r2SCAN predicts that the Rh2Ra (110) surface in P4332, No. 212 has a workfunction of 2.34 eV. r2SCAN predicts that Ba3AlN3 in P63/m has a magnetic moment per atom of 0.00 μB/atom. r2SCAN predicts that La2SeS2 in Pnma, No. 62 has a magnetic moment per atom of 0.00 μB/atom. r2SCAN predicts that ordered In0.5Ga0.5F3 in R-3, No. 148 has a heat of formation of -2.86 eV per atom. r2SCAN gives Cu5La in Cmcm, No. 63 a heat of formation of -0.10 eV per atom. Experiment gives Cu5La (P6/mmm) a formation enthalpy of -75.7 kJ/mol, or -0.131 eV/atom (298 K). r2SCAN gives a solid solution of 20 mol% GaSe in InSe, Zn-doped at a level of 10^15 cm⁻³, after growth at 325 °C with anion share 0.6 a log₁₀(p/cm⁻³) of 15.00, an acceptor ionization energy of 0.100 eV and a supersaturation in energy terms of -0.152 eV. r2SCAN predicts that Ca2AcPtGe2 in Pnma has a heat of formation of -0.86 eV per atom. r2SCAN gives Ni2MgGe in Fm-3m, No. 225 a heat of formation of -0.24 eV per atom. r2SCAN+rVV10 predicts that AlZn2CsS4 in Ima2, No. 46 has a heat of formation of -1.18 eV per atom. RPBE gives the (001) surface of CoNi2Cu2 in I4/mmm an energy of hydrogen adsorption with the revised Perdew–Burke–Ernzerhof (RPBE) functional of -0.02 eV, a CO adsorption energy (RPBE) of -0.61 eV and a RPBE-calculated ΔE_ads(H) − ΔE_ads(CO) of 0.59 eV. r2SCAN gives NaB2AsO6 in R-3, No. 148 a calculated smallest direct gap of 4.79 eV. PBEsol gives SiO2: α-quartz with 1 F and 2 H added, in charge state −1, structure 3d441f an energy relative to the starting structure of -0.55 eV.